DFT results

- cubic Hg3Se2Cl2 (space group I213), interstitial hydrogen: r²SCAN+rVV10 with HSE06 band edges transition level above valence band (+1/-1) 2.36 eV, transition level below conduction band (+1/-1) 0.52 eV
- delafossite GaCuO2, nickel substituting for copper: DD-RSH-CAM transition level above valence band (+1/0) 2.18 eV, transition level below conduction band (+1/0) 0.99 eV